Simulation summary

[r2SCAN meta-GGA] YZr2TaSnC3 (P63mc): E_f = -0.83 eV atom⁻¹
[r2SCAN+rVV10] KTi3Sn2Sb3 (P6/mmm): E_f = -0.41 eV atom⁻¹
[r2SCAN meta-GGA] TcNb₁₀Bi₄TeO₃₆ (P1, #1): E_f = -2.39 eV atom⁻¹
[HSE06 hybrid DFT] TaBiSr₂O₆ (P2₁/c, #14): E_f = -2.58 eV atom⁻¹
[DFT (PBEsol)] Cu₂₅As₂Se₁₀ (P1, #1): E_f = -0.04 eV atom⁻¹
[r2SCAN+rVV10] InAgSeS (I2₁2₁2₁, #24): E_f = -0.53 eV atom⁻¹
[r2SCAN meta-GGA] Ti₅B₆ (Cmmm, #65): E_f = -0.95 eV atom⁻¹
[r2SCAN+rVV10] La2SiO4Se (Pbcm): E_f = -3.39 eV atom⁻¹
[r2SCANh] Sn₇PtCs₈I₈O₄₈ (P312, #149): E_f = -1.08 eV atom⁻¹
[r2SCAN meta-GGA] HfBa₄N₄ (P-1, #2): E_f = -1.04 eV atom⁻¹
[r2SCAN meta-GGA] Hf₆TeO₁₄ (P-1, #2): E_f = -3.38 eV atom⁻¹
[r2SCAN meta-GGA] Au₂PtBa₂ (Amm2, #38): E_f = -0.80 eV atom⁻¹
[r2SCAN meta-GGA] CoThC₂ (Amm2, #38): E_f = -0.33 eV atom⁻¹
[HSE06 hybrid DFT] In2SnO5 (C2/c): E_f = -1.61 eV atom⁻¹
[r2SCAN+rVV10] In₂BaTe₄ (Cccm, #66): E_f = -0.96 eV atom⁻¹
[r2SCAN+rVV10] CdOHF (R3m, #160): E_f = -1.68 eV atom⁻¹
[r2SCAN meta-GGA] Heusler Ru2HfSn (Fm-3m): E_f = -0.68 eV atom⁻¹
[r2SCAN+U] V2Mo3O12 (P21212): E_f = -2.11 eV atom⁻¹
[r2SCAN meta-GGA] Nb₂O₇C (P-1, #2): E_f = -2.41 eV atom⁻¹
[r2SCANh] HgCa₈Ge₁₅O₄₀ (Pm, #6): E_f = -2.19 eV atom⁻¹
[HSE06 hybrid DFT] Ta₂MgO₆ (P321, #150): E_f = -2.94 eV atom⁻¹
[HSE06 hybrid DFT] Sr3(SO4)F4 (Pmma): E_f = -3.19 eV atom⁻¹
[HSE06 hybrid DFT] ZrSc₂O₅ (Cmcm, #63): E_f = -3.68 eV atom⁻¹
[r2SCAN meta-GGA] La₃Si₂ (P4/mbm, #127): E_f = -0.70 eV atom⁻¹